Calculated properties

According to DFT (LDA), cubic NbTi (space group #221) has a volume of 16.4 Å^3/atom.